Formula  Space group  Functional  Theoretical band gap [eV]
Cd3S3SeZn  Cm  DFT-PBEsol  0.88